{"formula": "Re_Mo–H_ad defect pair in a free-standing trigonal-prismatic (2H) MoS2 monolayer", "xc": "rev-vdW-DF2", "remark": "not checked against measurements", "binding energy of the complex for neutral pair from neutral constituents (energy released on pairing) [eV]": 0.90}